Co (Fm-3m), adsorbed atomic C on the (111) surface, unreconstructed, with the B step (close-packed, with a triangular microfacet), on the vicinal (332) surface with terraces 11.3 Å wide, one C per 7.3 Å of step, with C in the terrace's middle, in an hcp hollow, bonded to 3 Co of the terrace | RPBE on rescaled PBEsol geometries | C magnetic moment 0.1 μB